Simulation summary

Pt2CoNiAl4 (space group P4/mmm) by PET-OMat-S (machine-learned potential) (remark: without LO-TO splitting) -> highest phonon wavenumber at q = 0 (without LO–TO splitting) 427 cm-1
Ga$_3$NPAs (space group P3m1) by PET-MAD-S 1.6 (machine-learned potential) (remark: without LO-TO splitting) -> highest phonon wavenumber at q = 0 (without LO–TO splitting) 587 cm-1